Simulation summary

1. Cs2CdNp2Se6 (C2/m): r2SCAN+rVV10 electron band mass 14.00 m_e
2. K2NiPuO6 (I4/mmm): r2SCAN+U electron band mass 3.10 m_e
3. Ba2InV3O11 (P2_1/c): DFT (r2SCAN) electron band mass 8.20 m_e
4. NdGdZn2As2O2 (P4mm): DFT (r2SCAN) electron band mass 0.28 m_e
5. SrAgF5 (C2/c): DFT (r2SCAN) electron band mass 1.10 m_e
6. BaV4O9 (P2/c): r2SCAN+U electron band mass 42.00 m_e
7. C24H20AsI (I-4): r2SCAN+rVV10 electron band mass 7.30 m_e
8. scheelite-type sodium rhenate(VII): DFT (r2SCAN) electron band mass 3.10 m_e